DFT results

Within r²SCAN+rVV10, CrSnO2F [P4mm] is found to have a conduction-band effective mass of 1.83 m_e. NdSBr [P2_1/c] was studied in r²SCAN+D4, where its εs equals 11.1.